Calculated properties

Task: estimate the LAK on r2SCAN geometries result for an O vacancy (charge +1; the missing O was bonded to 2 In and 2 Zn; nearest metals Zn at 1.8 Å, In at 2.2 Å, In at 2.5 Å, Zn at 2.6 Å and Ga at 3.3 Å) in amorphous indium gallium zinc oxide with an atomic ratio of In:Ga:Zn = 1:1:2 (remark: not checked against measurements; a learned potential made the glass; this form is never the stable one in HSE06).
Answer: root-mean-square width of the entire electron spin resonance spectrum arising from indium, gallium and hydrogen hyperfine interactions 127.2 mT, standard deviation of the full EPR spectrum due to In, Ga and H hyperfine splittings excluding the largest-contributing nucleus 34.2 mT and spin PR (fraction of the ~160-atom supercell) 0.080

Q: What does LAK on r2SCAN geometries give for an O vacancy holding two H (charge +1; as H2; the missing O was bonded to 1 In, 1 Ga and 1 Zn; nearest metals In at 2.1 Å, Zn at 2.4 Å, Zn at 2.9 Å, Ga at 3.0 Å and Ga at 3.2 Å) in InGaZnO4 (amorphous, quench rate = 3 K/ps) (remark: not checked against measurements; a learned potential made the glass; it may ionize in a larger cell; this form is never the stable one in HSE06)?
A: The root-mean-square width of the entire electron spin resonance spectrum arising from indium, gallium and hydrogen hyperfine interactions is 678.2 mT, the standard deviation of the full EPR spectrum due to In, Ga and H hyperfine splittings excluding the largest-contributing nucleus is 7.6 mT and the spin PR (fraction of the ~170-atom supercell) is 0.026.

Task: estimate the DFT-r2SCAN result for an O vacancy (charge +1; the missing O was bonded to 1 In and 2 Ga; nearest metals In at 2.1 Å, Ga at 2.1 Å, Ga at 2.8 Å, Ga at 3.2 Å and Ga at 3.3 Å) in amorphous indium gallium zinc oxide with an atomic ratio of In:Ga:Zn = 1:3:2 (remark: not checked against measurements; a learned potential made the glass; it may ionize in a larger cell; this form is never the stable one in HSE06).
Answer: root-mean-square width of the entire electron spin resonance spectrum arising from indium, gallium and hydrogen hyperfine interactions 495.9 mT, standard deviation of the full EPR spectrum due to In, Ga and H hyperfine splittings excluding the largest-contributing nucleus 33.1 mT and spin PR (fraction of the ~170-atom supercell) 0.047

Task: estimate the DFT-r2SCAN result for an O vacancy holding one H (charge 0; as H on metal; the missing O was bonded to 1 In and 2 Ga; nearest metals Ga at 1.8 Å, Ga at 2.0 Å, In at 2.1 Å, Ga at 3.6 Å and Ga at 3.6 Å) in non-crystalline In-Ga oxide of metal composition In:Ga = 1:5 (remark: not checked against measurements; a learned potential made the glass; it may ionize in a larger cell; this form is never the stable one in HSE06).
Answer: root-mean-square width of the entire electron spin resonance spectrum arising from indium, gallium and hydrogen hyperfine interactions 152.8 mT, standard deviation of the full EPR spectrum due to In, Ga and H hyperfine splittings excluding the largest-contributing nucleus 28.8 mT and spin PR (fraction of the ~180-atom supercell) 0.023

Q: What does LAK on r2SCAN geometries give for an O vacancy holding one H (charge 0; as H on metal; the missing O was bonded to 3 Ga; nearest metals Ga at 1.6 Å, Ga at 2.0 Å, Ga at 2.1 Å, Ga at 3.3 Å and Ga at 3.4 Å) in a-Ga2O3 (remark: not checked against measurements; a learned potential made the glass; this form is never the stable one in HSE06)?
A: The root-mean-square width of the entire electron spin resonance spectrum arising from indium, gallium and hydrogen hyperfine interactions is 83.2 mT, the standard deviation of the full EPR spectrum due to In, Ga and H hyperfine splittings excluding the largest-contributing nucleus is 37.6 mT and the spin PR (fraction of the ~180-atom supercell) is 0.048.

Q: What does LAK on r2SCAN geometries give for an O vacancy (charge +1; the missing O was bonded to 1 In, 1 Ga and 1 Zn; nearest metals Ga at 1.7 Å, In at 2.1 Å, Zn at 2.4 Å, In at 3.5 Å and In at 3.5 Å) in amorphous indium gallium zinc oxide with an atomic ratio of In:Ga:Zn = 1:1:4 (remark: not checked against measurements; a learned potential made the glass; it may ionize in a larger cell; this form is never the stable one in HSE06)?
A: The root-mean-square width of the entire electron spin resonance spectrum arising from indium, gallium and hydrogen hyperfine interactions is 88.3 mT, the standard deviation of the full EPR spectrum due to In, Ga and H hyperfine splittings excluding the largest-contributing nucleus is 53.0 mT and the spin PR (fraction of the ~160-atom supercell) is 0.053.

Task: estimate the LAK on r2SCAN geometries result for an O vacancy (charge +1; the missing O was bonded to 1 In and 2 Ga; nearest metals Ga at 1.8 Å, In at 2.0 Å, Ga at 2.2 Å, Zn at 3.4 Å and In at 3.6 Å) in amorphous indium gallium zinc oxide with an atomic ratio of In:Ga:Zn = 2:1:1 (remark: not checked against measurements; a learned potential made the glass; this form is never the stable one in HSE06).
Answer: root-mean-square width of the entire electron spin resonance spectrum arising from indium, gallium and hydrogen hyperfine interactions 102.4 mT, standard deviation of the full EPR spectrum due to In, Ga and H hyperfine splittings excluding the largest-contributing nucleus 72.6 mT and spin PR (fraction of the ~170-atom supercell) 0.044

Q: What does HSE06 on r2SCAN geometries give for interstitial H (charge 0; as H on metal; nearest metals In at 2.3 Å, Ga at 2.3 Å, In at 2.4 Å, Ga at 2.4 Å and Ga at 2.9 Å) in amorphous indium gallium zinc oxide with an atomic ratio of In:Ga:Zn = 2:2:1 (remark: not checked against measurements; a learned potential made the glass; this form is never the stable one in HSE06)?
A: The root-mean-square width of the entire electron spin resonance spectrum arising from indium, gallium and hydrogen hyperfine interactions is 31.2 mT, the standard deviation of the full EPR spectrum due to In, Ga and H hyperfine splittings excluding the largest-contributing nucleus is 23.1 mT and the spin PR (fraction of the ~170-atom supercell) is 0.023.

Task: estimate the DFT-r2SCAN result for an O vacancy holding one H (charge 0; with one electron trapped on metals) in amorphous indium gallium zinc oxide with an atomic ratio of In:Ga:Zn = 3:1:1 (remark: not checked against measurements; a learned potential made the glass; such forms are almost never the stable ones; most sites may ionize in a larger cell).
Answer: σ of the entire EPR pattern (In, Ga and H hfs), avg. of 5 sites 328.4 mT, standard deviation σ of the entire electron paramagnetic resonance spectrum due to indium, gallium and hydrogen hyperfine splittings, smallest of 5 sites 142.4 mT, square root of the second central moment of the full In, Ga and H EPR hyperfine pattern, maximum over 5 sites 464.3 mT and SD (1σ) of the rms width of the whole EPR hyperfine pattern (In, Ga and H nuclei, 5 sites) 129.6 mT

Task: estimate the DFT-r2SCAN result for an O vacancy (charge +1; the missing O was bonded to 2 In and 1 Zn; nearest metals In at 2.0 Å, Zn at 2.1 Å, In at 2.3 Å, In at 3.1 Å and Zn at 3.8 Å) in non-crystalline In-Zn oxide of metal composition In:Zn = 1:1 (remark: not checked against measurements; a learned potential made the glass; it may ionize in a larger cell; this form is never the stable one in HSE06).
Answer: root-mean-square width of the entire electron spin resonance spectrum arising from indium, gallium and hydrogen hyperfine interactions 507.2 mT, standard deviation of the full EPR spectrum due to In, Ga and H hyperfine splittings excluding the largest-contributing nucleus 15.9 mT and spin PR (fraction of the ~160-atom supercell) 0.039

Task: estimate the DFT-r2SCAN result for an O vacancy (charge +1; the missing O was bonded to 3 Ga; nearest metals Ga at 1.8 Å, Ga at 1.9 Å, Ga at 2.9 Å, Zn at 3.7 Å and Ga at 3.7 Å) in non-crystalline Ga-Zn oxide of metal composition Ga:Zn = 5:1 (remark: not checked against measurements; a learned potential made the glass; this form is never the stable one in HSE06).
Answer: root-mean-square width of the entire electron spin resonance spectrum arising from indium, gallium and hydrogen hyperfine interactions 124.3 mT, standard deviation of the full EPR spectrum due to In, Ga and H hyperfine splittings excluding the largest-contributing nucleus 13.1 mT and spin PR (fraction of the ~170-atom supercell) 0.026

Q: What does DFT-r2SCAN give for an O vacancy holding one H (charge 0; as H on metal; the missing O was bonded to 1 Ga and 3 Zn; nearest metals Ga at 2.0 Å, Zn at 2.0 Å, Zn at 2.3 Å, Zn at 2.6 Å and Ga at 3.5 Å) in non-crystalline Ga-Zn oxide of metal composition Ga:Zn = 1:2 (remark: not checked against measurements; a learned potential made the glass; this form is never the stable one in HSE06)?
A: The root-mean-square width of the entire electron spin resonance spectrum arising from indium, gallium and hydrogen hyperfine interactions is 125.5 mT, the standard deviation of the full EPR spectrum due to In, Ga and H hyperfine splittings excluding the largest-contributing nucleus is 2.3 mT and the spin PR (fraction of the ~160-atom supercell) is 0.027.